First-principles data

r²SCAN+rVV10 run on YInTeSe (#160) finished: density-of-states mass of the electrons = 2.35 mₑ, electron mass in the lightest direction = 0.53 mₑ, electron mass in the heaviest direction = 2.36 mₑ, electrons' distance to the next band at their edge = 0.41 eV, density-of-states mass of the holes = 0.21 mₑ, hole mass in the lightest direction = 0.12 mₑ
r²SCAN+rVV10 run on lithium hydrogen sulfide (#160) finished: density-of-states mass of the electrons = 0.73 mₑ, electron mass in the lightest direction = 0.66 mₑ, electron mass in the heaviest direction = 0.79 mₑ, electrons' distance to the next band at their edge = 3.26 eV, density-of-states mass of the holes = 5.29 mₑ, hole mass in the lightest direction = 1.05 mₑ
r²SCAN+rVV10 run on MgThN₂ (#156) finished: density-of-states mass of the electrons = 4.13 mₑ, electron mass in the lightest direction = 0.99 mₑ, electron mass in the heaviest direction = 1.45 mₑ, electrons' distance to the next band at their edge = 1.83 eV, density-of-states mass of the holes = 2.45 mₑ, hole mass in the lightest direction = 0.67 mₑ
r²SCAN+rVV10 run on CrSb₂S₄Br (#12) finished: density-of-states mass of the electrons = 2.32 mₑ, electron mass in the lightest direction = 1.15 mₑ, electron mass in the heaviest direction = 2.28 mₑ, electrons' distance to the next band at their edge = 0.43 eV, density-of-states mass of the holes = 0.91 mₑ, hole mass in the lightest direction = 0.40 mₑ
r²SCAN+rVV10 run on HgScI₅ (#82) finished: density-of-states mass of the electrons = 1.46 mₑ, electron mass in the lightest direction = 1.12 mₑ, electron mass in the heaviest direction = 2.09 mₑ, electrons' distance to the next band at their edge = 0.66 eV, density-of-states mass of the holes = 2.96 mₑ, hole mass in the lightest direction = 1.09 mₑ
r²SCAN+U run on In₅Cr₃O₁₂ (#199) finished: density-of-states mass of the electrons = 0.21 mₑ, electrons' least distance to the next band, among the states near their edge = 1.14 eV, electron mass in the lightest direction = 0.33 mₑ, electron mass in the heaviest direction = 0.33 mₑ, electrons' distance to the next band at their edge = 1.26 eV, density-of-states mass of the holes = 15.23 mₑ
r2SCAN run on tellurium dioxide (#14) finished: density-of-states mass of the electrons = 0.77 mₑ, electron mass in the lightest direction = 0.36 mₑ, electron mass in the heaviest direction = 1.44 mₑ, electrons' distance to the next band at their edge = 0.83 eV, density-of-states mass of the holes = 1.27 mₑ, hole mass in the lightest direction = 0.73 mₑ
r²SCAN+rVV10 run on CrSeBr (I41md) finished: density-of-states mass of the electrons = 1.24 mₑ, electron mass in the lightest direction = 0.70 mₑ, electron mass in the heaviest direction = 1.01 mₑ, electrons' distance to the next band at their edge = 0.03 eV, density-of-states mass of the holes = 9.82 mₑ, hole mass in the lightest direction = 3.60 mₑ